Compound	Space group	Functional	Result
Pd3S2 (palladium sulfide)	R32	r2SCAN+rVV10	crystal density 7.52 g cm⁻³; E_compound − E_competing phases 122 meV/atom; cohesion energy 4.17 eV atom⁻¹; DOS at EF 0.35 per eV per atom
ZnAl2Te4	I-4	DFT (r2SCAN)	volume per atom 31.1 Å^3/atom